Computed values

a free-standing (100) slab of polar orthorhombic (Pca21) Hf0.5Zr0.5O2 with 6 cation layers (polar along c, alternating Hf/Zr cation planes, lateral lattice relaxed (areas as cut), bare surfaces named after the polarization direction as cut) was studied in r2SCAN+rVV10 (remark: this method missed its lab check; the film left that phase as it relaxed, and what it became depends on the search), where its cation interlayer relaxation Δd_1,2 vs. bulk (counted from the P+ surface) equals -7.5 %, its cation interlayer relaxation Δd_2,3 vs. bulk (counted from the P+ surface) equals 8.8 %, its cation interlayer relaxation Δd_3,4 vs. bulk (counted from the P+ surface) equals -8.0 %, its cation interlayer relaxation Δd_4,5 vs. bulk (counted from the P+ surface) equals 8.8 % and its cation interlayer relaxation Δd_5,6 vs. bulk (counted from the P+ surface) equals -7.5 %.
an isolated slab of 3 cation layers cut parallel to the (001) plane of β-Ga2O3 (space group C2/m) (indexing cell: 12.2 × 3.0 × 5.8 Å, adsorbates: none) was studied in r2SCAN+rVV10 (remark: this method missed its lab check; it may have no barrier to the lower form; only metastable), where its cation interlayer relaxation Δd_1,2 vs. bulk (counted from the higher-E_vac surface) equals 0.8 % and its cation interlayer relaxation Δd_2,3 vs. bulk (counted from the higher-E_vac surface) equals 1.0 %.
Within r2SCAN+rVV10, a free-standing (010) slab of polar orthorhombic (Pca21) ZrO2 with 6 cation layers (polar along c, each face carrying 2 NH3 per 27 Å² surface cell) (remark: not checked against measurements) is found to have an interlayer relaxation between cation layers 1 and 2 relative to the bulk (numbered from the surface, averaged over both faces) of -2.8 % and an interlayer relaxation between cation layers 3 and 4 relative to the bulk (numbered from the surface, averaged over both faces) of -0.7 %.